Simulation summary

Within PET-MAD-S 1.6 (machine-learned potential), CsGaTe2 (cesium gallium telluride) (Ama2) ([100]–[001] shear strain: +1.5%) is found to have a strain energy per atom of 0.083 meV/atom and a σ_shear of 0.029 GPa. B1 cadmium(II) oxide (+1% (001) biaxial strain) was studied in DFT-LDA, where its density of states N(E) averaged over approximately EF ± 0.2 eV equals 0.219 states/eV per atom and its Fermi velocity averaged over the Fermi surface equals 2.277 10⁵ m/s. Within DFT-LDA, SnHgCu2S2Se2 (P1) (remark: doubtful: it includes the strain energy of another functional's geometry) is found to have a formation energy from the elements of -0.31 eV per atom. Within r2SCAN meta-GGA, Cd6Se4TeS (C222) is found to have a unit-cell parameter a of 6.168 Å, a b-axis lattice constant of 18.47 Å, a length of lattice vector c of 6.164 Å, a calculated density of 5.438 g cm⁻³ and a nearest-neighbor distance averaged over all atoms of 2.631 Å. Mn3Ge (Pm-3m) was studied in GGA-PBEsol, where its density of states N(E) averaged over approximately EF ± 0.2 eV equals 1.121 states/eV per atom, its Fermi velocity averaged over the Fermi surface equals 1.905 10⁵ m/s, its spin polarisation of the electronic states near the Fermi level equals 61.97 %, its shear modulus (VRH average) equals 68.25 GPa, its aggregate Young's modulus Y (VRH) equals 185.3 GPa and its stiffness matrix element C11 equals 245.4 GPa. LaAuO2 (lanthanum gold oxide) (Pnnm) (+1% (010) biaxial strain) was studied in HSE06+BSE, where its index of refraction at 589 nm (excitons included) equals 2.510. Within GGA-PBEsol, V3CAs (Cmcm) is found to have a density of states N(E) averaged over approximately EF ± 0.2 eV of 0.829 states/eV per atom, a shear modulus (VRH average) of 84.10 GPa, an aggregate Young's modulus Y (VRH) of 222.4 GPa, a Poisson's ratio (Voigt–Reuss–Hill average) of 0.323, a polycrystalline longitudinal sound velocity of 6.877 km/s and a speed of sound (shear waves, polycrystal) of 3.519 km/s. Within WC, the Ru-Pt compound Ru7Pt (Fmm2) (+2% axial strain in the [010] direction) is found to have a density of states N(E) averaged over approximately EF ± 0.2 eV of 0.915 states/eV per atom.